Simulation summary

| compound | case | functional | remark | O 1s BE shift (initial state only) vs. mean O BE of the defect-free film [eV] | O 1s binding energy shift in the initial-state approximation, relative to the same atom without the defect [eV] |
|---|---|---|---|---|---|
| a-In-Ga-O (cation ratio In:Ga = 1:5) | O atom (bonded to 3 Ga; 2.86 Å from the defect) at an O vacancy (charge 0; the missing O was bonded to 1 In and 2 Ga; nearest metals Ga at 1.5 Å, Ga at 1.7 Å, In at 2.2 Å, Ga at 3.5 Å and Ga at 3.6 Å) | DFT (r2SCAN) | not checked against measurements; a learned potential made the glass; with the core hole its sign may differ | 0.05 | -0.15 |
| amorphous In-Ga-Zn oxide (In:Ga:Zn = 3:2:1) | O atom (bonded to 2 In and 1 Ga; 2.73 Å from the defect) at an O vacancy (charge +2; the missing O was bonded to 4 In; nearest metals In at 2.3 Å, In at 2.4 Å, In at 2.6 Å, In at 2.7 Å and Ga at 3.3 Å) | DFT (r2SCAN) | not checked against measurements; a learned potential made the glass; the structure isn't a minimum in HSE06; without the cell's charged background, about 0.2 eV higher per unit of positive charge; with the core hole its sign may differ | 0.34 | 0.26 |
| a-In-Zn-O (cation ratio In:Zn = 2:1) | O atom (bonded to 3 In; 3.64 Å from the defect) at an O vacancy with one H 2.5 Å away (charge -1; as H on metal; the missing O was bonded to 4 In; the metals nearest to the vacant site are In at 1.6 Å, In at 1.9 Å, In at 2.4 Å, In at 2.6 Å and Zn at 3.6 Å) | DFT (r2SCAN) | not checked against measurements; a learned potential made the glass; it may ionize in a larger cell; metals trap two of the electrons, and in HSE06 such forms are almost never as stable as charge +1; without the cell's charged background, about 0.2 eV higher per unit of positive charge; with the core hole its sign may differ | -0.06 | 0.20 |
| a-In-Zn-O (cation ratio In:Zn = 1:2) | O atom (bonded to 2 In and 1 Zn; to 3 In and 1 Zn without the defect; 2.79 Å from the defect) at an O vacancy (charge +2; the missing O was bonded to 2 In and 2 Zn; nearest metals Zn at 1.7 Å, In at 2.2 Å, In at 2.3 Å, Zn at 2.9 Å and Zn at 3.2 Å) | DFT (r2SCAN) | not checked against measurements; a learned potential made the glass; without the cell's charged background, about 0.2 eV higher per unit of positive charge; with the core hole its sign may differ | 0.22 | 0.38 |
| a-Ga-Zn-O (cation ratio Ga:Zn = 5:1) | O atom (bonded to 3 Ga; 3.04 Å from the defect) at interstitial H (charge +1; as a hydroxyl; nearest metals Ga at 2.3 Å, Zn at 2.3 Å, Ga at 2.7 Å, Ga at 3.0 Å and Ga at 3.6 Å) | DFT (r2SCAN) | not checked against measurements; a learned potential made the glass; without the cell's charged background, about 0.2 eV higher per unit of positive charge; with the core hole its sign may differ | -0.38 | 0.05 |
| In-Ga-Zn oxide (amorphous, 1:2:1 metal atomic ratio) | O atom (bonded to 1 In and 2 Ga; 3.30 Å from the defect) at an O vacancy holding one H (charge -1; as H on metal; the missing O was bonded to 1 In, 1 Ga and 1 Zn; nearest metals Ga at 1.8 Å, Zn at 2.1 Å, In at 2.6 Å, Zn at 3.0 Å and Ga at 3.2 Å) | DFT (r2SCAN) | not checked against measurements; a learned potential made the glass; it may ionize in a larger cell; metals trap two of the electrons, and in HSE06 such forms are almost never as stable as charge +1; without the cell's charged background, about 0.2 eV higher per unit of positive charge; with the core hole its sign may differ | 0.20 | -0.26 |
| InGaZnO₄ quenched into the amorphous state at 3 K ps⁻¹ | O atom (bonded to 2 Ga and 1 Zn; 3.82 Å from the defect) at interstitial H (charge +1; as a hydroxyl; nearest metals Ga at 2.4 Å, Zn at 2.5 Å, In at 2.9 Å, Zn at 3.0 Å and Ga at 3.3 Å) | DFT (r2SCAN) | not checked against measurements; a learned potential made the glass; without the cell's charged background, about 0.2 eV higher per unit of positive charge; with the core hole its sign may differ | 0.65 | 0.17 |
| amorphous In-Ga-Zn oxide (In:Ga:Zn = 1:4:1) | O atom (bonded to 3 Ga and 1 Zn; 3.13 Å from the defect) at an O vacancy (charge 0; the missing O was bonded to 1 In, 2 Ga and 1 Zn; nearest metals Ga at 1.5 Å, Zn at 1.7 Å, Ga at 2.3 Å, In at 2.3 Å and Ga at 3.5 Å) | DFT (r2SCAN) | not checked against measurements; a learned potential made the glass; with the core hole its sign may differ | 0.01 | 0.16 |